First-principles data

DLPNO-CCSD(T)/CBS//B3LYP-D4 plus ωB97M-V/SMD solvation with no outer waters run on ligand exchange [VO2(H2O)4]⁺ + H2O2 → [VO(O2)(H2O)4]⁺ + H2O in water, ligand, in any protonation state: peroxide (remark: not checked against measurements, and ωB97M-V/SMD's mean absolute error on binding constants is 8.1 log units) finished: log10 of the equilibrium constant at 25 °C = 5.4
LAK ΔSCF on r²SCAN geometries run on amorphous In-Ga-Zn oxide (In:Ga:Zn = 5:1:3), Zn atom (neighbours O at 1.93, 2.02 and 2.06 Å; H at 1.64 Å; nearest metal Zn at 2.74 Å; 1.64 Å from the defect) at an O vacancy holding one H (charge +1; as H on metal; the missing O was bonded to 2 In and 2 Zn; nearest metals Zn at 1.7 Å, In at 2.5 Å, In at 2.7 Å, Zn at 2.8 Å and Ga at 3.1 Å) (remark: not checked against measurements; a learned potential made the glass; includes a lasting rearrangement of the glass; without the cell's charged background, about 0.2 eV higher per unit of positive charge) finished: core-level Zn 2p binding-energy shift (relative to its element's mean in the defect-free film) = 0.36 eV
r²SCAN+rVV10 run on CF2 on the bare copper (100) surface, intact molecule, surface coverage 0.99 nm^-2 finished: shortest bond from adsorbate C to surface Cu = 1.98 Å, largest change in C-F bond length on adsorption = 0.040 Å
rev-vdW-DF2 run on RhCl(CO)2* + AlH3* → AlH3Cl* + Rh(CO)2* on RhAl(110) (Al/Rh termination) (remark: this method missed its lab check; further bonds break past the saddle) finished: activation barrier from the separately adsorbed reactants = 0.73 eV
r2SCAN run on indium zinc oxide (amorphous, 5 In per 1 Zn), In atom (bonded to 4 O; 3.01 Å from the defect) at an O vacancy holding one H (charge +1; as H on metal; the missing O was bonded to 3 In and 1 Zn; nearest metals In at 2.0 Å, Zn at 2.5 Å, In at 2.6 Å, In at 2.8 Å and In at 3.0 Å) (remark: such values missed their lab check, which had only other elements; a learned potential made the glass) finished: quadrupole coupling C_Q of ¹¹⁵In = 289 MHz, field-gradient asymmetry η = 0.37
r²SCAN+rVV10 on rescaled rev-vdW-DF2 geometries run on Pt_Al defect 2.7 Å beneath the Al-terminated (110) surface of γ-TiAl, (hkl) based on the 4-atom cell (remark: the same calculation in rev-vdW-DF2 missed its lab check on pure metals; the slab may have a lower magnetic state) finished: substitution energy (Pt taken from solid Pt, Al returned to solid Al) = -1.28 eV, segregation energy (from the like site 5.5 Å deep, negative if this site is favored) = -0.09 eV
LAK on r²SCAN geometries run on In-Ga-Zn oxide (amorphous, 1:4:1 metal atomic ratio), O atom (bonded to 1 In and 2 Ga at 1.82 to 2.08 Å), quenched sample no. 1, free of defects (remark: such values missed their lab check; a learned potential made the glass) finished: quadrupole coupling C_Q of ¹⁷O = 4.78 MHz
optB88-vdW on rev-vdW-DF2 geometries run on unfunctionalized Cu2O(111), ordered monolayer of the thiol C12H10S (R-SH → RS* + H*, R = biphenyl-4-yl, H* on a surface anion), 3.23 molecules per square nanometre, with 1 in the computational cell (remark: not checked against measurements; a non-stoichiometric surface may be more stable; includes a rearrangement of the surface) finished: reaction energy per molecule (from the uncoated surface and the gas, negative if favourable) = -2.82 eV
HSE06 run on rhombohedral indium gallium zinc oxide (R3m), Er(Zn) center, using elemental reference phases for the atomic chemical potentials (remark: the guest's 4f shell is frozen; not checked against measurements) finished: formation energy with Fermi level in mid gap = -5.27 eV, most stable charge with Fermi level in mid gap = 1 e, formation energy with Fermi level at valence band top (charge +1) = -6.79 eV
rev-vdW-DF2 run on Ga in place of one Ru atom 0.8 Å below the stepped Ru(10-15) surface finished: height of Ga above the clean surface's top atoms = -0.49 Å, displacement of Ga from the lattice site = 0.33 Å, distance from Ga to the nearest Ru = 2.66 Å, Bader charge of Ga = 0.32 e, largest displacement of a host atom = 0.06 Å
optB88-vdW//rev-vdW-DF2 run on scission of surface-bound SiCl(CH3)2 into surface-bound SiClCH3 and CH3 on Co(0001) (remark: not checked against measurements) finished: reaction energy (each species adsorbed separately) = 0.09 eV
r²SCAN + transition-state theory run on an O vacancy in amorphous In-Zn oxide (In:Zn = 1:1), 162-atom sample no. 4 (remark: a learned potential made the glass; not checked against measurements) finished: activation energy of the defect's diffusivity (charge +2, 100 to 400 °C) = 1.30 eV, log10 of the diffusivity's Arrhenius prefactor in cm²/s (charge +2, 100 to 400 °C) = -1.4
r²SCAN with HSE06 band edges run on ZrSiO4 (I41/amd), Br on O's site (remark: this method missed its lab check on levels) finished: zero phonon line (hole capture at charge -1) = 4.68 eV, relaxation energy (hole capture at charge -1) = 1.55 eV, mean phonon energy (hole capture at charge -1) = 83 meV, lower bound on the Huang Rhys factor (hole capture at charge -1) = 18.6, classical barrier to nonradiative capture (hole capture at charge -1) = 1.58 eV, emission width at 300 K (hole capture at charge -1) = 0.88 eV
HSE06 run on monoclinic As2Se3 (P21/c), Na on As's site, on the 4e site with 3 Se neighbours at a mean 2.42 Å finished: transition level above valence band (+2/0) = 0.53 eV, transition level below conduction band (+2/0) = 1.53 eV, transition level above valence band (0/-2) = 1.37 eV, transition level below conduction band (0/-2) = 0.69 eV
rev-vdW-DF2 run on SiCl3N(CH3)2* on Si-terminated t-WSi2(112) finished: shortest bond from adsorbate N to surface Si = 2.17 Å, C-N bond length within the adsorbate = 1.50 Å, N-Si bond length within the adsorbate = 1.80 Å, longest Si-Cl bond length within the adsorbate = 2.05 Å
harmonic transition-state theory on optB88-vdW//rev-vdW-DF2 run on acetylacetonate release MoO2(acac)* → MoO2* + acac* on molybdenum (111), acac: acetylacetonate (remark: the same calculation in rev-vdW-DF2 missed its lab check on barriers; an earlier saddle may be higher; no saddle, and the path may rise further) finished: log10 of the forward rate constant in s⁻¹ (200 °C) = 8.1, log10 of the forward rate constant in s⁻¹ (300 °C) = 9.0, log10 of the forward rate constant in s⁻¹ (400 °C) = 9.6, log10 of the backward rate constant in s⁻¹ (300 °C, per site at unit coverages) = 3.5
r²SCAN+rVV10//rev-vdW-DF2 run on the reaction Ti(NH)Br* → TiNBr* + H* on N/Ti-terminated TiN(100) (remark: this method puts whole depositions too far uphill) finished: reaction energy (each species adsorbed separately) = 0.78 eV
optB88-vdW on rev-vdW-DF2 geometries run on bare Ni(111), ordered monolayer of the thiol C4H10S (R-SH → RS* + ½ H2, R = butyl), 5.5 molecules per nm², 2 per cell (remark: this kind of calculation missed its lab check; such changes were mostly too negative; noisy by about 0.05 eV) finished: change in work function on coating = -1.73 eV
r2SCAN run on monoclinic hafnium oxide (P21/c), F(O)-H(i) complex, charge 0, on the O site with 3 Hf at 2.04 to 2.14 Å, atom: Hf with 1 H at 2.00 Å, 6 O at 2.08 to 2.24 Å and 1 F at 2.19 Å, 2.0 Å from the defect finished: Bader charge of Hf (ground state) = 2.60 e, change in the Bader charge of Hf (from the perfect crystal) = -0.05 e
transition-state theory on RPBE//r²SCAN+rVV10 run on hydroxyl-terminated α-Al2O3(0001), 15.3 bridging OH per nm², reaction O-AlEt2* + H2O → O-AlEt(OH)* + C2H6 (co-reactant's ligand exchange; following O-H* + AlEt3 → O-AlEt2* + C2H6; the grafted Al is bonded to one O and one OH of the surface), 1.37 nm² supercell (remark: r2SCAN+rVV10 missed its lab check on barriers) finished: log10 of the rate constant of crossing the barrier in s⁻¹ (from the adsorbed state, 300 °C) = 4.2, log10 of the rate constant of crossing the barrier in s⁻¹ (from the adsorbed state, 400 °C) = 5.4
HSE06 (relaxed in HSE06) run on interstitial O in amorphous In-Ga-Zn oxide (In:Ga:Zn = 3:1:1) (remark: a learned potential made the glass; not checked against measurements, and a related check on crystals missed) finished: standard deviation over sites of the effective correlation energy U = 0.39 eV
HSE06 on r²SCAN geometries run on amorphous In-Ga-Zn oxide (In:Ga:Zn = 1:3:2), H atom (neighbours Ga at 1.72 Å (which has 3 O), In at 1.83 Å (4 O); nearest O at 2.65 and 2.75 Å) at an O vacancy holding one H (charge -1; as H on metal; the missing O was bonded to 2 In, 1 Ga and 1 Zn; nearest metals Ga at 1.8 Å, In at 1.9 Å, Zn at 2.6 Å, In at 3.0 Å and Ga at 3.6 Å) (remark: such values missed their lab check, which had only other elements; a learned potential made the glass; it may ionize in a larger cell; metals trap two of the electrons, and in HSE06 such forms are almost never as stable as charge +1) finished: quadrupole coupling C_Q of ²H = 0.068 MHz, field-gradient asymmetry η = 0.36
HSE06 on r²SCAN+rVV10 geometries run on tetragonal (P42/nmc) ZrO2 co-doped with Al on 6.25% and Y on 6.25% of the cation sites, with compensating vacancies on 3.12% of the O sites, 0 GPa, Zr28Al2Y2O62 quasirandom supercell, single configuration (remark: the same calculation in r2SCAN+rVV10 missed its lab check; a more distorted form of the stress-free polar phase is lower) finished: energy relative to the polar Pca21 phase = -48.3 meV per formula unit
rev-vdW-DF2 with spin-orbit coupling run on a bilayer of α-In2Se3 (fourfold side down) on α-In2Se3 (fourfold side up) in AcBbA BcCaB stacking, under a vertical pressure of 8 GPa, sites lettered from the bottom, anions in capitals (remark: not checked against measurements; a layer's own planes slip at some shifts, so it may keep its form only by symmetry; the stacking is a saddle in r2SCAN+rVV10 once the layers' own planes may shear) finished: mean electrostatic potential at the upper layer's atoms minus the lower's = -1.1 mV